| compound | space group | case | theory | remark | energy of formation [eV] |
|---|---|---|---|---|---|
| Rb₂KAt₃ | P3̄m1 | neutral vacancy on the rubidium sublattice (V_Rb), 24-atom host supercell, chemical potentials taken from the elemental phases | r²SCAN+D3(BJ) | doubtful: it includes the strain energy of another functional's geometry | 4.55 |
| NbPd₅Al | P4/mmm | neutral vacancy on the aluminum sublattice (V_Al), 28-atom host supercell, chemical potentials taken from the elemental phases | HSE06 hybrid DFT | doubtful: it includes the strain energy of another functional's geometry | 2.67 |
| SnGe₇Se₈ | Pm | neutral vacancy on the germanium sublattice (V_Ge) (site 1 of 7), 32-atom host supercell, chemical potentials taken from the elemental phases | PET-MAD-S 1.6 (machine-learned potential) | doubtful: it includes the strain energy of another functional's geometry | 1.24 |
| Ti₃AgAl₄ | P2/m | neutral vacancy on the aluminum sublattice (V_Al) (next to 2 Ag, 4 Al and 6 Ti), 32-atom host supercell, chemical potentials taken from the elemental phases | DFT (PBEsol) | - | 2.48 |
| YCu₂Sb₂S₂O₄ | I4/mmm | neutral antimony on the copper site (Sb_Cu), 44-atom host supercell, chemical potentials taken from the elemental phases | DFT-LDA | doubtful: it includes the strain energy of another functional's geometry | 1.10 |
| ZrTiZn4 | F-43m | neutral Zn vacancy, 24-atom cell, from the pure elements | DFT (PBEsol) | - | 1.78 |
| Ga₄PAs₃ | P3m1 | neutral vacancy on the arsenic sublattice (V_As) (site 1 of 6), 48-atom host supercell, chemical potentials taken from the elemental phases | HSE06 hybrid DFT | doubtful: it includes the strain energy of another functional's geometry | 3.76 |
| Fr2MgH4 | I4/mmm | neutral H interstitial, 35-atom cell, from the pure elements | DFT (PBEsol) | - | 2.28 |